DFT results

L12 AlNi3, at a pressure of 16 GPa | GGA-PBEsol | a 3.440 Å | mass per unit volume 8.281 g/cm^3 | avg. NN distance rNN 2.433 Å | d_min(Ni–first shell) 2.433 Å | distance from Ni to its farthest first-shell neighbor 2.433 Å | volumetric strain -6.550 %; vs measured: AlNi3 (AuCu3 I type (L1_2), Pm-3m) at ambient pressure: a = 3.572 Å; AlNi3 (Pm-3m) at ambient pressure: density 7.5 g/cm³
delafossite AlAgO2 [R-3m], uniaxially strained by -2.4% along [0001] | GGA-PBEsol | a 2.897 Å | unit cell dimension c 17.83 Å | mass per unit volume 6.412 g/cm^3 | avg. NN distance rNN 1.946 Å | d_min(Al–first shell) 1.913 Å | distance from Al to its farthest first-shell neighbor 1.913 Å; vs measured: unstrained AlAgO2 (R-3m): a = 2.89, c = 18.27 Å